Simulation summary

| compound | space group | case | functional | remark | result | measured |
|---|---|---|---|---|---|---|
| Hf3Ge2 | P4/mbm | at 10 GPa | r2SCAN meta-GGA | - | density of states within about 0.2 eV of the Fermi level 0.597 states/eV per atom | - |
| Mo₃IrN | Pm3̄m | constrained to the Cr₃IrN lattice | vdW-DF-C09 | - | density of states within about 0.2 eV of the Fermi level 0.661 states/eV per atom | - |
| VReSe₃Te | Pm | -3% (001) biaxial strain, out-of-plane dimension fixed | vdW-DF | - | density of states within about 0.2 eV of the Fermi level 0.377 states/eV per atom | - |
| TaPd6Zn | P4/mmm | at 12 GPa | HSE12s | doubtful | density of states within about 0.2 eV of the Fermi level 0.198 states/eV per atom | - |
| SbBN₂ | P2₁/m | - | r2SCAN+rVV10 | doubtful | density of states within about 0.2 eV of the Fermi level 0.079 states/eV per atom | - |
| niggliite (PtSn) | - | +2.25% (112̄0) biaxial strain, out-of-plane dimension fixed | DFT-LDA | - | density of states within about 0.2 eV of the Fermi level 0.437 states/eV per atom; mean Fermi velocity 8.399 10⁵ m/s | - |
| Sb₂AsTe | R3̄m | constrained to the Bi₂AsTe lattice | HSE06 hybrid DFT | doubtful | density of states within about 0.2 eV of the Fermi level 0.582 states/eV per atom; mean Fermi velocity 10.16 10⁵ m/s | - |
| AuIn | P2₁/m | - | DFT-LDA | - | density of states within about 0.2 eV of the Fermi level 0.320 states/eV per atom | - |
| MnPd3 | P63/mmc | - | AM05+SOC | - | density of states within about 0.2 eV of the Fermi level 1.052 states/eV per atom; largest spin moment on one atom 3.890 μB; largest orbital moment on one atom, in size 0.019 μB | MnPd3 (tetragonal, I4/mmm): ordered moment 4.1 μB (for Mn, 77 K) |
| Sb2Ga2STe5 | Cm | - | r2SCAN meta-GGA | - | density of states within about 0.2 eV of the Fermi level 0.122 states/eV per atom | - |
| TlFeSe2 | C2/m | - | DFT (PBEsol) | not the ground state; doubtful | density of states within about 0.2 eV of the Fermi level 0.600 states/eV per atom | - |
| LaGaAsBi | C222₁ | under 1 GPa | r2SCAN meta-GGA | - | density of states within about 0.2 eV of the Fermi level 0.076 states/eV per atom | - |
| HfGeW₂Si₂ | Amm2 | - | optB88-vdW | - | density of states within about 0.2 eV of the Fermi level 0.461 states/eV per atom | - |
| Ni₂AuCuSn₄ | P3̄m1 | - | LDA (VWN) | - | density of states within about 0.2 eV of the Fermi level 0.441 states/eV per atom | - |
| Sc₃As₂S | P3̄m1 | - | HSE12s | - | density of states within about 0.2 eV of the Fermi level 0.243 states/eV per atom | - |
| WCo₂Zn | P4/mmm | - | DFT-LDA | - | density of states within about 0.2 eV of the Fermi level 0.685 states/eV per atom; mean Fermi velocity 4.180 10⁵ m/s | - |